Computed values

| formula | symmetry | theory | bulk modulus [GPa] |
|---|---|---|---|
| Ba2NiIrO6 | I4/mmm | r2SCAN+U | 138 |